Q: What does r2SCAN with spin–orbit coupling give for K3BP2 [C2/c]?
A: The Seebeck coefficient at zero doping and T = 900 K is -665 uV/K.

Task: estimate the HSE06 with spin–orbit coupling result for Mg2Ga2Se5 [P-3m1].
Answer: intrinsic Seebeck coefficient along the a axis at 600 K -777 uV/K and Seebeck tensor component Scc at 600 K without doping -1101 uV/K

Task: estimate the r2SCAN with spin–orbit coupling result for YZnSn [P63/mmc] (remark: The undoped crystal's own electrons and holes change the coefficient by 10 μV/K or more up to 10²¹ per cm³ at 300 K, up to 10²¹ at 600 K and up to 10²¹ at 900 K, and the second set's often at heavier doping and lower temperature too. Those values, of which some even have their sign reversed, hang on the overlap, and on giving electrons and holes the same relaxation time. r2SCAN can close a real gap. HSE06 gives these bands no gap).
Answer: intrinsic Seebeck coefficient along the a axis at 300 K -9 uV/K

Q: What does HSE06 with spin–orbit coupling give for Sn4TeS3 [Pm]?
A: The Seebeck coefficient α (undoped, direction of maximum σ, T = 300 K) is 903 uV/K and the thermoelectric power of the undoped crystal along its second-best conducting axis at 300 K is -415 uV/K.

Task: estimate the HSE06 with spin–orbit coupling result for IrGa2 [Cmcm].
Answer: intrinsic Seebeck coefficient along the a axis at 300 K 0 uV/K, intrinsic Seebeck coefficient along the a axis at 600 K 1 uV/K and intrinsic Seebeck coefficient along the a axis at 900 K 3 uV/K

Q: What does HSE06 with spin–orbit coupling give for Ti2Pt2GaSb [I-42d]?
A: The intrinsic Seebeck coefficient along the a axis at 600 K is -138 uV/K, the intrinsic Seebeck coefficient along the a axis at 900 K is -157 uV/K and the Seebeck tensor component Scc at 900 K without doping is 106 uV/K.

Task: estimate the HSE06 with spin–orbit coupling result for Ge2As2Se5 [P-3m1].
Answer: intrinsic Seebeck coefficient along the a axis at 300 K -62 uV/K, intrinsic Seebeck coefficient along the a axis at 600 K -21 uV/K, intrinsic Seebeck coefficient along the a axis at 900 K -44 uV/K and Seebeck tensor component Scc at 300 K without doping -265 uV/K

Task: estimate the HSE06 with spin–orbit coupling result for Cd2OS [I-42d].
Answer: Seebeck coefficient at zero doping and T = 900 K -616 uV/K

Task: estimate the HSE06 with spin–orbit coupling result for CaZnGe [P63/mmc].
Answer: intrinsic Seebeck coefficient along the a axis at 300 K 5 uV/K and intrinsic Seebeck coefficient along the a axis at 600 K 10 uV/K

Task: estimate the HSE06 with spin–orbit coupling result for NiPd3S4 [P42/m].
Answer: Seebeck coefficient at zero doping and T = 600 K -294 uV/K and Seebeck coefficient at zero doping and T = 900 K -344 uV/K

Q: What does HSE06 with spin–orbit coupling give for Ge7Si25 [P1]?
A: The thermoelectric power of the undoped crystal along its second-best conducting axis at 900 K is -24 uV/K.

Q: What does r2SCAN with spin–orbit coupling give for Hg5Te4S [R3m] (remark: The undoped crystal's own electrons and holes change the coefficient by 10 μV/K or more up to 10¹⁹ per cm³ at 300 K, up to 10²⁰ at 600 K and up to 10²⁰ at 900 K, and the second set's often at heavier doping and lower temperature too. Those values, of which some even have their sign reversed, hang on the gap, and on giving electrons and holes the same relaxation time. r2SCAN usually makes a gap too narrow)?
A: The Seebeck coefficient at zero doping and T = 600 K is -5 uV/K.